Calculated properties

Crystal; Space group; System; Theory; Remark; Ionization potential [eV]
NbS₂H; #160; sheet, layer count 3; rev-vdW-DF2; doubtful; 6.29
(11-20) CsScGeBr₆ surface; #149; film 10.5 angstroms in thickness; r²SCAN; -; 6.46
(001) ZrTiO₄ surface; #12; film 21.7 angstroms in thickness; WC; -; 6.24
(100) Cu₂InAlS₄ surface; #121; film 5.4 angstroms in thickness; WC; -; 5.01
Sn₄TeS₇; #156; sheet, layer count 2; HSE06+D3; doubtful; 6.76
(001) CaMgS₂ surface; #63; film 10.9 angstroms in thickness; rev-vdW-DF2; -; 5.43
(11-20) InGa₄NAs₄ surface; #160; film 5.9 angstroms in thickness; LDA; -; 5.18
LiBaBi; P63/mmc; (11-20) surface, 12.4 Å film; r²SCAN; -; 3.35
(010) LiCNS surface; #62; film 9.1 angstroms in thickness; vdW-DF3-opt2; -; 6.25
K2CdO2; Pbcn; (010) surface, 12.3 Å film; r²SCAN; -; 3.55
(010) high-pressure orthorhombic FeP₄ surface; -; film 10.1 angstroms in thickness; HISS; -; 5.12
(100) Mg₂CuInS₄ surface; #121; film 11.2 angstroms in thickness; HSE06; -; 5.76
(100) MgCuZn₂Se₄ surface; #121; film 11.2 angstroms in thickness; r²SCAN; -; 5.27
(11-20) Zn₃S₂Te surface; #156; film 7.9 angstroms in thickness; r²SCAN; -; 5.76
(11-20) CaHgI₂ surface; #166; film 19.7 angstroms in thickness; PBEsol; -; 5.41
(11-20) Cd₂Zn₃Se₅ surface; #160; film 8.2 angstroms in thickness; WC; -; 5.84